Calculated properties

According to HSE06-D3//r2SCAN+rVV10, SiH3(NEt2) adsorbed on fluorinated α-Al2O3(0001), with 15.3 bridging F per nm² (adsorbed as the whole molecule, 0.73 per square nanometre) (remark: not checked against measurements) has an adsorption energy (negative if bound) of -0.53 eV. At the r2SCAN meta-GGA level, the point defect Ge_i in GaInO4Zn in P2/m, no. 10 (cation-ordered structure, lowest-energy configuration along the migration path) (remark: a rival form or path lies close; not checked against measurements) shows an algebraically smallest eigenvalue of Pij, the elastic dipole tensor, in the +2 charge state with EF at the valence-band edge (positive if the crystal expands) of 19.4 eV, an elastic dipole P_mid (intermediate eigenvalue, positive for outward expansion of the crystal), charge +2, EF = VBM of 21.9 eV and a highest elastic dipole principal value for the defect with charge +2, Fermi level at the top of the valence band (expansion positive) of 44.6 eV. At the B3LYP-D4/C-PCM level, the aqueous oxidation of the Ge-Ge bond of GeH2(GeH3)-GeH3 (a cluster model of germanium) by H2O2 with H3O⁺ (3 additional explicit water molecules, 1 M preassociated etchant, single-step oxidation) (remark: this method missed its lab check; ωB97M-V's barriers for Ge and SiGe are far above those from measured etch rates) shows a free energy rise between the two structures that determine the ωB97M-V barrier (25 °C) of 122.7 kJ mol⁻¹. At the LAK on r2SCAN geometries level, an In atom (bonded to 6 O at 2.08 to 2.46 Å) in a-In–Ga–Zn–O with cation ratio In:Ga:Zn = 4:2:3 (quenched sample no. 2, free of defects) (remark: such values missed their lab check, which had only other elements; a learned potential made the glass) shows an indium-115 quadrupolar coupling C_Q of -192 MHz. According to r2SCAN meta-GGA, a freestanding [001]-oriented nanowire, 1.02 nm in diameter, of MoSi2 in I4/mmm, no. 139 (Mo16Si32 per period, 48 atoms in total) (remark: this method missed its lab check on elements' work functions) has an electron work function of 4.33 eV. According to RPBE//rev-vdW-DF2, NH3* + O* -> NH2* + OH* on Ru (10-15) has an energy barrier measured from the isolated adsorbed reactants of 0.90 eV. At the ωB97M(2)//PBE0-D3(BJ) level, the gas-phase reaction GaH2(nPr) → GaH + C3H8 (remark: not checked against measurements) shows an enthalpy of activation at 298 K (one step) of 235.0 kJ mol⁻¹. According to r2SCAN meta-GGA, the C_O–H_i complex in β-Ga2O3 (charge +3, at a 3-fold site of O, C1 but nearly Cs symmetry, local vibrational mode: the 2nd highest of 5, a bend or wag of H across its bond to C) has an ω_harm of 1356 1/cm, a wavenumber ν̃ in the harmonic approximation for ²H on the defect's H site of 1063 1/cm and a harmonic frequency with ¹³C substituted for ¹²C at the defect C atom of 1348 1/cm. According to transition-state theory on ωB97M-V//r2SCAN+rVV10, the reaction O-H* + Ru(PhEt)(Et-chd) → O-Ru(PhEt)(Et-chd·H)* (Ru(PhEt)(Et-chd) = (1-ethyl-1,4-cyclohexadiene)(ethylbenzene)ruthenium) at a full inhibitor layer of acetic acid (bound by AcOH + OH* → C2H3O2* + H2O; 0.7 per nm²) on methylated amorphous SiO2 with 2.8 Si-CH3/nm² and 1.4 OH/nm² (model of SiOCH) (supercell area 1.45 nm², p_gas = 10 Pa) (remark: not checked against measurements; crowded by its periodic images; one patch of a glass that a learned potential made; the product can fall back, so it assumes a further step that takes 1 s; the slab may have a lower form; with estimated vibrations) has a lg(r_net / s⁻¹) per site, competing pathways excluded, T = 150 °C of -18.5, a lg(r_net / s⁻¹) per site, competing pathways excluded, T = 250 °C of -18.0 and a lg(r_net / s⁻¹) per site, competing pathways excluded, T = 350 °C of -17.7. According to PBE0-D3(BJ) on r2SCAN+rVV10 geometries, the reaction B-N + H2 → B-H + H-N of one molecule with one B-N bond in amorphous SiBCN containing 8 atomic percent hydrogen (modeled as Si28B24N54C8H10) (representative site, bond length 1.46 Å, first shell of attacked B: 2 N + 1 C, first shell of leaving N: 2 B + 1 Si at 113° and 137° to the bond) (remark: not checked against measurements; the glass is a bond-switching model; this glass's gap and easiest reactions may be those of defects) has a pre-reactive complex energy relative to the separated reactants (free molecule and empty glass) of -0.19 eV. According to rev-vdW-DF2, CH3C(CH2)NCCH3 adsorbed on θ-CuAl2(001) with Al termination has a smallest bond length between C of the adsorbate and Al of the surface of 2.03 Å, a smallest bond length between N of the adsorbate and Al of the surface of 1.95 Å, a longest C–C bond in the adsorbed species of 1.53 Å and a largest C-N bond length inside the adsorbate of 1.48 Å. According to HSE06 hybrid DFT, the point defect As_In in zinc-blende InP in F-43m, no. 216 (in the q = +2 charge state) has a d_As–P (4 nearest P) of 2.37 Å and a force constant k of the As–P stretch (4 nearest P atoms) of 5.2 eV/Å². According to rev-vdW-DF2, an ordered monolayer of the phosphonic acid C12H27O3P (R-PO(OH)2 → RPO3H* + ½ H2, R = dodecyl) on clean (100) facet of TiN (areal density 3.2 nm⁻², 2-molecule supercell) (remark: this kind of calculation missed its lab check) has a monolayer thickness d between the uppermost atoms of the uncoated substrate and of the molecules, neglecting H of 12.0 Å. At the r2SCAN+rVV10 level, wz-Al0.75Sc0.25N with a cation-site La concentration of 8.33% (cell and ions relaxed to zero stress, single Al32Sc12La4N48 SQS cell) (remark: this method missed its lab check) shows an optical dielectric constant normal to the c-axis of 5.28 and an out-of-plane optical dielectric constant (parallel to c) of 5.42. At the scalar-relativistic r2SCAN level, the Pd–Au pair (neutral atoms, isolated) (lowest-energy spin-unrestricted solution found) shows a total spin squared ⟨S²⟩ at an interatomic distance of 0.4 Å of 3.76, a total spin squared ⟨S²⟩ at an interatomic distance of 0.45 Å of 1.75, a total spin squared ⟨S²⟩ at an interatomic distance of 0.5 Å of 1.13, a total spin squared ⟨S²⟩ at an interatomic distance of 0.6 Å of 0.76, a total spin squared ⟨S²⟩ at an interatomic distance of 0.7 Å of 0.76 and a total spin squared ⟨S²⟩ at an interatomic distance of 0.8 Å of 0.76. According to r2SCAN meta-GGA, B on Mg's site next to a vacancy of O in MgO in Fm-3m (in its lowest form at each charge) (remark: the supercell may bias an open shell's anisotropy; not checked against measurements) has a (dE_f/dε_∥)_min over orientations, (001) biaxial strain, tension positive, q = +2, EF = E_VBM of -118 meV/%, a largest (most positive) strain derivative of the formation energy among defect orientations, (001) biaxial tension, charge state +2, Fermi level at the valence band maximum of -70 meV/%, a strain derivative of the defect formation energy for uniaxial stress along [110] (tensile strain positive), charge state +2, EF at the VBM, minimum over defect orientations of -78 meV/% and a max. dE_f/dε over orientations (uniaxial stress ∥ [110], tensile ε > 0, q = +2, EF = E_VBM) of -12 meV/%.